Compound; Symmetry; Method; Phonon-limited resistivity at 300 K [μΩ cm]
Zr2AsTe2; R-3m; DFT (PBEsol); 39
ThIrSb; P6₃mc; r2SCAN meta-GGA; 79
TiMoH₄; R3̄m; DFT (PBEsol); 23
CoNiSi₄; P4/mmm; r2SCAN meta-GGA; 6
Ti2AsN; P63/mmc; DFT (PBEsol); 24
MgHf; P4/nmm; DFT (PBEsol); 18
YMgIn; P6̄2m; DFT (PBEsol); 40
BaInSn; P63mc; r2SCAN meta-GGA; 67